optB88-vdW//rev-vdW-DF2 predicts that H₂ on Ir(111) with 5.8 preadsorbed O atoms per nm² (1.03 nm² cell) (remark: the same calculation in rev-vdW-DF2 missed its lab check on clean surfaces; a stray imaginary mode, so a lower structure may lie near; an adsorbed state may be short-lived; only a state on top of the layer, and a chemisorbed one may have been missed) has an E_ads (negative if bound) of 0.05 eV.
r²SCAN+rVV10 predicts that chlorine adatom on amorphous SiO₂ with a surface OH density of 4.1 per nm² (coverage 0.69 per nm²) (remark: this method missed its lab check; one small patch, and a learned potential made the glass; the surface is metastable, as it has a lower form) has an adsorption energy E_ads (negative = exothermic) of -0.52 eV and an adsorption energy with respect to 1/2 Cl₂(g) of 0.79 eV.
rev-vdW-DF2 predicts that CH₃CHO_ads on molybdenum (110) (remark: this method missed its lab check) has an E_ads (negative if bound) of -2.13 eV and a formation energy (gas-phase references: CH₄, H₂O, H₂) of 0.42 eV.
rev-vdW-DF2//r²SCAN+rVV10 predicts that CO(ads) on a-Al₂O₃, OH site density 7.2 /nm² (coverage 0.90 per nm², intact) (remark: not checked against measurements; one small patch, and a learned potential made the glass; the surface is metastable, as it has a lower form) has an adsorption energy E_ads (negative = exothermic) of -0.35 eV.